Within DD-RSH-CAM, phosphorus replacing sulfur (P_{S}) in tungstenite (tungsten disulphide) [P6₃/mmc] (remark: this method missed its lab check) is found to have a highest stable defect charge state of 0.00 e and a lowest stable charge state of -1 e.
Interstitial Mg in diamond cubic Si [Fd-3m] was studied in DD-RSH-CAM (remark: a lower state may be missing; a further charge may be stable; this method missed its lab check), where its highest stable defect charge state equals 2 e and its lowest stable charge state equals 0.00 e.
Ruthenium replacing titanium (Ru_{Ti}) in macedonite (PTO) was studied in r²SCAN with HSE06 band edges (remark: a charge may not be stable), where its highest stable defect charge state equals 2 e.
Within HSE06, hydrogen in an interstitial position (Hᵢ) in anatase titania is found to have a highest stable defect charge state of 1 e and a lowest stable charge state of 0.00 e.
Silver in an interstitial position (Agᵢ) in ferroelectric orthorhombic hafnia was studied in r²SCAN with HSE06 band edges (remark: a further charge may be stable; a lower state may be missing; the carriers may be the host's own), where its highest stable defect charge state equals 3 e and its lowest stable charge state equals -1 e.
Within HSE06, zirconium replacing tin (Zr_{Sn}) in alpha-stannous oxide [P4/nmm] (remark: a charge may not be stable; a further charge may be stable; this method missed its lab check) is found to have a highest stable defect charge state of 1 e.
Within r²SCAN with HSE06 band edges, carbon in an interstitial position (Cᵢ) in InAl₇N₈ [Cm] (chemically ordered alloy) (remark: a lower state may be missing) is found to have a highest stable defect charge state of 4 e and a lowest stable charge state of -2 e.
Within r²SCAN with HSE06 band edges, arsenic replacing oxygen (As_{O}) in monoclinic zirconium dioxide (4e site, 3 Zr + 1 O neighbors, mean distance 2.21 Å) (remark: a further charge may be stable; this method missed its lab check) is found to have a highest stable defect charge state of 5 e and a lowest stable charge state of -1 e.
Hydrogen in an interstitial position (Hᵢ) in cubic indium(III) phosphide [F4̄3m] was studied in DD-RSH-CAM (remark: this method missed its lab check), where its highest stable defect charge state equals 1 e and its lowest stable charge state equals -1 e.
complex of C_Se and an adjacent in-plane V_Se in a free-standing 2H-phase WSe₂ monolayer was studied in dielectric-dependent range-separated hybrid r²SCAN (remark: a charge is only barely stable), where its most positive thermodynamically stable charge equals 1 e and its most negative stable charge state equals -2 e.
Arsenic replacing nitrogen (As_{N}) in YAl₃N₄ [Cm] (ordered alloy, Wyckoff position 2a, coordinated by 4 Al at an average distance of 2.02 Å) was studied in r²SCAN with HSE06 band edges (remark: a lower state may be missing), where its highest stable defect charge state equals 3 e and its lowest stable charge state equals 0.00 e.
Within DD-RSH-CAM, indium replacing barium (In_{Ba}) in rhombohedral BTO [R3m] (remark: this method missed its lab check) is found to have a highest stable defect charge state of 1 e and a lowest stable charge state of -1 e.
Lithium replacing zinc (Li_{Zn}) in ZnTe (zinc telluride) [F4̄3m] was studied in r²SCAN+rVV10 with HSE06 band edges (remark: this method missed its lab check), where its highest stable defect charge state equals 0.00 e and its lowest stable charge state equals -1 e.
Within HSE06, nitrogen replacing oxygen (N_{O}) in HfZrO₄ (HZO) [P2₁] (ordered alloy, 2a site coordinated by 2 Zr, 1 Hf and 1 O at an average distance of 2.21 Å) (remark: a further charge may be stable; a charge may not be stable; the carriers may be the host's own; not checked against measurements) is found to have a highest stable defect charge state of 5 e.
Cerium replacing silicon (Ce_{Si}) in Si₂ON₂ (disilicon dinitride oxide) [Cmc2₁] was studied in r²SCAN with HSE06 band edges (remark: not checked against measurements), where its highest stable defect charge state equals 1 e and its lowest stable charge state equals -3 e.
K on C's site in C [Fd-3m] was studied in r²SCAN with HSE06 band edges (remark: a further charge may be stable), where its highest stable defect charge state equals 1 e and its lowest stable charge state equals -2 e.
Within r²SCAN with HSE06 band edges, Ni on Ga's site in zinc-blende GaP [F-43m] (remark: a further charge may be stable; this method missed its lab check) is found to have a highest stable defect charge state of 0.00 e.
Chlorine in an interstitial position (Clᵢ) in wurtzite zinc(II) oxide [P6₃mc] was studied in r²SCAN with HSE06 band edges (remark: a lower state may be missing), where its highest stable defect charge state equals 1 e and its lowest stable charge state equals -1 e.
Interstitial Ru in zinc-blende GaAs [F-43m] was studied in HSE06 (remark: a lower state may be missing; a charge may not be stable; this method missed its lab check), where its highest stable defect charge state equals 2 e.
Phosphorus replacing tellurium (P_{Te}) in alpha-arsenic tritelluride [C2/m] (Wyckoff letter i, multiplicity 4, bonded to 3 As, mean bond length 2.80 Å) was studied in r²SCAN+rVV10 with HSE06 band edges (remark: this method missed its lab check), where its highest stable defect charge state equals 0.00 e and its lowest stable charge state equals -1 e.
Sodium in an interstitial position (Naᵢ) in c-boron nitride was studied in r²SCAN with HSE06 band edges (remark: the carriers may be the host's own; a lower state may be missing; a further charge may be stable), where its highest stable defect charge state equals 1 e and its lowest stable charge state equals 0.00 e.
Within r²SCAN with HSE06 band edges, magnesium in an interstitial position (Mgᵢ) in cassiterite (stannic oxide) (remark: a further charge may be stable; a lower state may be missing) is found to have a highest stable defect charge state of 2 e and a lowest stable charge state of 0.00 e.
Within DD-RSH-CAM, lanthanum replacing boron (La_{B}) in zinc-blende boron phosphide [F4̄3m] is found to have a highest stable defect charge state of 1 e and a lowest stable charge state of 0.00 e.
Within HSE06, Hf on Al's site in GaAl7N8 [Cm] (an ordered alloy, on the 4b site with 4 N neighbours at a mean 1.89 Å) (remark: a lower state may be missing; a further charge may be stable; this method missed its lab check) is found to have a highest stable defect charge state of 1 e.